Computed values

| formula | functional | remark | result |
|---|---|---|---|
| Fm-3m Pt (100) deposited on Fd-3m Co3O4 (100) | r2SCAN+rVV10 | this method failed a lab check: work of separation | work of separation 2.57 J/m² |
| P4_2/nmc HfO2 (001) deposited on R-3 MgTiO3 (10-14), lattice match 3 | r2SCAN+rVV10 | - | work of separation 1.77 J/m²; shortest distance across 1.90 Å; interface dipole 0.290 eV |
| Fm-3m BaS (100) deposited on P-4m2 AlInP2 (001) [zincblende (100)] | r2SCAN+rVV10 | - | work of separation 0.665 J/m²; shortest distance across 2.55 Å; interface dipole -1.32 eV |
| Ni (111) deposited on Mg2SiO4 (100) (olivine structure) | r2SCAN+rVV10 | this method failed a lab check: a work of adhesion's change between two substrates | work of separation 1.09 J/m²; work of adhesion (at most twice the metal's surface energy) 1.09 J/m²; contact angle 124 degrees |